DFT results

| Compound | Space group | Case | Theory | Remark | Result |
|---|---|---|---|---|---|
| MnCuAl2 | I4/mmm | (112) surface | DFT (r2SCAN) | - | surface energy 1.21 J/m2 |
| CoZnF6 | R-3, no. 148 | - | r2SCAN+U | - | largest atomic moment 0.93 μB; magnetisation 0.00 T; lead of parallel spins over the best other order -1 meV per magnetic atom |
| Sc3Bi2Te | C2/m | - | r2SCAN+rVV10 | - | net moment 0.00 μB/atom |
| TiHf2N2 | C2/m, no. 12 | - | DFT (r2SCAN) | - | energy of formation -1.61 eV/atom |
| LaNa3O3 | Pm-3m, no. 221 | - | QSGW with the vertex | - | band gap by QSGW with the vertex 4.03 eV; least direct gap by QSGW with the vertex 4.03 eV |
| Ga2ZnSc3(01-14) slab | P-3m1, no. 164 | - | DFT (r2SCAN) | - | surface energy 1.35 J/m2 |
| Ce2Rh4Pt2B | I4/mmm | (100) surface | DFT (r2SCAN) | - | work function 3.70 eV |
| TlTi3C2 | P6_3/mmc, no. 194 | - | DFT (r2SCAN) | - | calculated band gap 0.00 eV |
| YBaF5 | C2/c, no. 15 | - | DFT (r2SCAN) | - | bulk modulus 78 GPa |
| Ba4Nb2O9 | P63/m | - | DFT (r2SCAN) | - | shear modulus 33 GPa; Young's modulus 88 GPa |
| Li2ZnC2O6 | R-3, no. 148 | - | hybrid DFT (HSE06) | - | calculated band gap 5.74 eV |
| Mg3IrO6 | R3 | - | DFT (r2SCAN) | the magnetic order is undecided | largest atomic moment 1.14 μB; magnetisation 0.00 T |
| La2Ru5B4 | Fmmm | - | DFT (r2SCAN) | - | volume 14.4 Å³/atom |
| ScCrB2O6(01-12) slab | R-3, no. 148 | - | DFT (r2SCAN) | - | surface energy 1.29 J/m2 |
| AlOs5Si4 | P4/mmm, no. 123 | - | DFT (r2SCAN) | - | bulk modulus 302 GPa |
| Ca4SrO5 | C2/m, no. 12 | - | r2SCANh | - | volume 14.4 Å³/atom |